Computed values

Tl2InUS4 (space group P2/m) | r2SCAN+rVV10 | magnetisation μ_0M 0.16 T | degree of spin polarisation at the Fermi energy 39 %
NaBa2YTe4 (space group P2/m) | r2SCAN+rVV10 shifted to the HSE06 gap | theoretical onset–gap separation (E_onset − E_gap) 0.91 eV | direct absorption edge (α = 10 μm⁻¹) 2.61 eV | coefficient of direct absorption for 589 nm light 0.18 per μm | ideal solar conversion efficiency of a 0.5 micron thick PV cell without phonon-assisted absorption 10.7 %
K4Ag3Br10 (space group I4/mmm) | r2SCAN+rVV10 | DOS at E_F 0.29 per eV per atom
Mg4N2S (space group Cmcm) | r2SCAN | hole effective mass along a 0.37 m0 | hole effective mass along the b axis 6.6 m0 | c-axis hole effective mass 33 m0
Au6InO8Cl (space group Fm-3m) | HSE06 | theoretical band gap with SOC 0.10 eV | theoretical lowest direct energy gap with spin–orbit effects 0.10 eV
Tb2Ni12P7 (space group P-6) | r2SCAN | average Bader volume of Tb 14.7 Å³ | average Bader volume of Ni 10.5 Å³ | average Bader volume of P 14.4 Å³
KAgScBr6 (space group C2) | r2SCAN+rVV10 | cell volume per atom 32 Å³/atom
Fr5AmO6 (space group C2/m) | r2SCAN shifted to the HSE06 gap | theoretical onset–gap separation (E_onset − E_gap) 0.17 eV | direct absorption edge (α = 10 μm⁻¹) 2.91 eV | coefficient of direct absorption for 589 nm light 3.4 per μm | ideal solar conversion efficiency of a 0.5 micron thick PV cell without phonon-assisted absorption 9.0 %
Na7PaO6 (space group R3) | r2SCAN | theoretical direct gap E_g^dir 3.66 eV | theoretical band gap with SOC 3.19 eV
CrFe3P4 (space group Pm) | r2SCAN | Drude plasma frequency 1.74 eV | RMS Fermi velocity 1.88 ×10⁵ m/s | resistivity–mean free path product (ρλ) 33.8 ×10⁻¹⁶ Ω m² | minimum plasma energy ħω_p 1.61 eV | largest principal value of ω_p 1.90 eV | ρλ along the most favorable axis 27.8 ×10⁻¹⁶ Ω m²
Sc6CN2S3 (space group C2/m) | r2SCAN | real permittivity ε′ at 633 nm 5.1 | ε″(633 nm) 2.7
defect chalcopyrite mercury thiogallate (space group I-4) | r2SCAN | per-atom electron population of the occupied Hg(5d) states 9.9 | VBM-referenced center of mass of the occupied Hg 5d partial DOS -5.94 eV | per-atom electron population of the occupied Ga(4s) states 1.0 | VBM-referenced center of mass of the occupied Ga 4s partial DOS -7.36 eV | per-atom electron population of the occupied Ga(4p) states 1.7 | per-atom electron population of the occupied S(3p) states 4.7
Mg3Ir3CuGa2 (space group P-62m) | r2SCAN | average net Bader charge per Mg atom 1.61 e | average net Bader charge per Ir atom -1.54 e | average net Bader charge per Cu atom -0.83 e | average net Bader charge per Ga atom 0.31 e
Pu2MnSi2 (space group C2/m) | r2SCAN | DOS at E_F with SOC 0.91 per eV per atom
MgCrSi2O6 (space group C2/c) | r2SCAN+U | first-neighbor distance r(Si–O) 1.58 Å | first-neighbor distance r(Mg–O) 1.96 Å | first-neighbor distance r(Cr–O) 2.02 Å
Cu2MnHfS4 (space group I-42m) | r2SCAN | hole eff. mass (ab plane) 2.3 m0 | c-axis hole effective mass 4.0 m0